| crystal | space group | method | calculated band gap [eV] |
|---|---|---|---|
| CaBr$_{2}$·4H$_{2}$O | P$\bar{1}$, No. 2 | HSE06 | 5.79 |